rev-vdW-DF2 run on Sr4O3 (R-3m) finished: formation energy = -2.44 eV per atom
r2SCAN meta-GGA run on Ti2GaGeSbTe (P-4m2) finished: formation energy = -0.50 eV per atom
r2SCAN+rVV10 run on Bi3SbSe6 (Pmc21) finished: volume = 28.4 Å³ per atom
r2SCAN meta-GGA run on Ru2ZnAl2 (I4mm) finished: density = 7.94 g/cm³, energy above competing phases = 109 meV/atom, cohesive energy = 4.74 eV/atom, states at Fermi level = 0.51 per eV per atom